DFT results

Q: What does MACE-MPA-0 (machine-learned potential) give for SrMn$_2$SbBi (P3m1, no. 156) (remark: without LO-TO splitting)?
A: The highest zone-center phonon frequency is 152 cm⁻¹.

Q: What does GFN1-xTB (tight binding) give for the gallium aluminum arsenide Ga$_2$AlAs$_3$ (Cc, no. 9)?
A: The volume is 23.2 Å³ per atom.

Q: What does CHGNet 0.3.0+D3(BJ) (machine-learned potential) give for ordered ZnS$_{0.5}$Se$_{0.5}$ (P3m1, no. 156) (remark: without LO-TO splitting)?
A: The highest zone-center phonon frequency is 281 cm⁻¹.

Task: estimate the DFT (PBEsol) result for the potassium silver vanadium selenide K$_2$AgVSe$_4$ (Fddd, no. 70) (-3% biaxial strain in the (001) plane).
Answer: longest distance from V to its first shell of neighbours 2.302 Å and strain normal to the (001) plane 2.226 %